DFT results

Sn2MnTe4 (C2/m, monoclinic), (100)-oriented surface, 6.8 Å thick film by r²SCAN (remark: doubtful) → electron work function 4.3 eV